Calculated properties

At the r2SCAN+rVV10 level, the etch step (*Si)SiH3 + HF(g) + H2O(g) → *SiH + H2O(g) + SiH3F(g) (HF breaking the last Si-Si back bond, with H2O as the proton's relay) on Si(111) surface with each topmost Si atom bonded to one H atom (1.15 nm² cell) (remark: not checked against measurements) shows a co-adsorption energy of the two reactant molecules (negative if bound) of -0.70 eV, a reaction energy from separated reactants to separated products of -0.96 eV, a ΔE (separated reactants → adsorbed products) of -1.34 eV and a combined desorption energy of the two volatile products of 0.38 eV. At the ωB97M-V//r2SCAN+rVV10 with a CCSD(T) cluster correction level, the etch step (*O)2SiF(OH) + HF(g) + H2O(g) → (*O)SiF2(OH) + *OH + H2O(g) (HF breaking the Si-O back bond, with H2O as the proton's relay) on α-quartz SiO2(0001) with a geminal silanol density of 9.7 × 10^14 OH/cm² (1.44 nm² cell) (remark: not checked against measurements) shows a co-adsorption energy of both molecules before reaction (negative if bound) of -0.90 eV, a reaction energy from the separated reactants to the separated products of 0.34 eV and a ΔE_rxn (separated reactants → adsorbed products, before desorption) of -0.18 eV. According to HSE06-D3(BJ)//r2SCAN+rVV10, the etch step *Al + *NH2 + HF(g) + NH3(g) → *Al-F + NH3(g) + NH3(g) (HF turning NH2 into NH3, with NH3 as the proton's relay) on AlN(0001) with 0.75 ML NH2 and 0.25 ML NH3 on the top-layer Al sites (1.00 nm² cell) (remark: not checked against measurements; the polar slab has an unscreened field) has a co-adsorption energy of the two reactant molecules (negative if bound) of -1.05 eV, a reaction energy from separated reactants to separated products of -1.55 eV and a ΔE (separated reactants → adsorbed products) of 0.35 eV. At the RPBE//r2SCAN+rVV10 level, the reaction N-SiH3* + NH3 + NH3 → N-SiH2(NH2)* + H2 + NH3 (co-reactant's ligand exchange; following N-H* + SiH3(NiPr2) → N-SiH3* + HNiPr2; the grafted Si is bonded to one NH of the surface) on (0001) surface of β-Si3N4 covered by 6.0 NH2 and 6.0 NH per nm² (1.50 nm² cell) (remark: not checked against measurements) shows a co-adsorption energy of both molecules before reaction, negative if bound of -0.17 eV, a reaction energy from separated reactants to separated products of -0.22 eV, a ΔE_rxn from the separated reactants to the adsorbed products, prior to desorption of -0.23 eV and a desorption energy E_des of both volatile products of 0.01 eV. At the r2SCAN+rVV10 level, the etch step (*Ge)2(*GeH)Si(OH) + HF(g) + H2O(g) → (*Ge)2(*GeH)SiF + H2O(g) + H2O(g) (HF replacing OH, with H2O as the proton's relay) on Si0.5Ge0.5(100), with OH on each dimer's Si and H on its Ge, on alternate sides of the row (at the Si that starts bonded to O at 1.66, Ge at 2.39, Ge at 2.39 and Ge at 2.46 Å, whose 1.66 Å bond breaks, 1.22 nm² cell) (remark: not checked against measurements; one random arrangement of the alloy) shows a co-adsorption energy of the two reactant molecules (negative if bound) of -1.32 eV, a reaction energy from separated reactants to separated products of -0.38 eV, a ΔE (separated reactants → adsorbed products) of -1.26 eV and a combined desorption energy of the two volatile products of 0.88 eV. According to RPBE//r2SCAN+rVV10, the etch step *Al + *OH + HCl(g) + H2O(g) → *Al-Cl + H2O(g) + H2O(g) (HCl turning OH into H2O, with H2O as the proton's relay) on amorphous Al2O3 with an OH coverage of 7.2 nm⁻² (1.11 nm² cell) (remark: not checked against measurements; one patch of a glass that a learned potential made; the surface is metastable, as it has a lower form) has a co-adsorption energy of both molecules before reaction (negative if bound) of -0.70 eV. According to r2SCAN+rVV10, the etch step (*Ge)2(*GeH)GeH + HF(g) + H2O(g) → (*Ge)2(*GeH)GeF + H2(g) + H2O(g) (HF replacing H, with H2O as the proton's relay) on germanium (100) surface in the 2×1 reconstruction with one hydrogen atom at each end of every dimer (1.28 nm² cell) (remark: not checked against measurements) has a co-adsorption energy of the two reactant molecules (negative if bound) of -0.85 eV, a reaction energy from separated reactants to separated products of -0.37 eV, a ΔE (separated reactants → adsorbed products) of -0.88 eV and a combined desorption energy of the two volatile products of 0.51 eV. At the r2SCAN+rVV10 level, the etch step *Zr + *OH + HF(g) + H2O(g) → *Zr-F + H2O(g) + H2O(g) (HF turning OH into H2O, with H2O as the proton's relay) on hydroxylated monoclinic ZrO2 (-111) slab, 4.5 bridging OH per nm² (1.33 nm² cell) (remark: not checked against measurements) shows a co-adsorption energy of both molecules before reaction (negative if bound) of -2.22 eV, a reaction energy from the separated reactants to the separated products of -0.51 eV, a ΔE_rxn (separated reactants → adsorbed products, before desorption) of -2.39 eV and a desorption energy (E_des) of both product molecules of 1.88 eV. According to r2SCAN+rVV10, the etch step *HfF2 + *O + HF(g) + HF(g) → *HfF2-F + *O-H + HF(g) (HF splitting its H-F bond over HfF2 and O, with a second HF as the proton's relay) on fluorinated monoclinic HfO2(001), with 7.6 bridging F per nm² (1.06 nm² cell) (remark: not checked against measurements; the surface is metastable, as it has a lower form) has a co-adsorption energy of both molecules before reaction (negative if bound) of -1.61 eV, a reaction energy from the separated reactants to the separated products of -1.67 eV, a ΔE_rxn (separated reactants → adsorbed products, before desorption) of -2.30 eV and an energy change on desorption of the gaseous product of 0.62 eV. At the HSE06-D3(BJ)//r2SCAN+rVV10 level, the etch step *In + *OH + HF(g) + NH3(g) → *In-F + H2O(g) + NH3(g) (HF turning OH into H2O, with NH3 as the proton's relay, with its F going to In) on amorphous InGaZnO4 with an OH coverage of 6.9 nm⁻² (1.16 nm² cell) (remark: not checked against measurements; one patch of a glass that a learned potential made; the surface is metastable, as it has a lower form) shows a co-adsorption energy of both molecules before reaction (negative if bound) of -1.48 eV, a reaction energy ΔE = E(separated products) − E(separated reactants), best site found of -0.46 eV and a ΔE_rxn (separated reactants → adsorbed products, before desorption) of -1.74 eV. At the HSE06-D3(BJ)//r2SCAN+rVV10 level, the etch step (*NH)2(*O)SiF + HF(g) + NH3(g) → (*NH)(*O)SiF2 + *NH2 + NH3(g) (HF breaking the Si-N back bond, with NH3 as the proton's relay) on NH2/OH/NH-terminated a-Si2N2O (1.7, 3.4 and 3.4 groups/nm², respectively) (at the Si that starts bonded to F at 1.59, O at 1.64, N at 1.69 and N at 1.71 Å, whose 1.71 Å bond breaks, 1.18 nm² cell) (remark: not checked against measurements; one patch of a glass that a learned potential made; one site of one small amorphous model; the surface is metastable, as it has a lower form) shows a co-adsorption energy of the two reactant molecules (negative if bound) of -1.24 eV.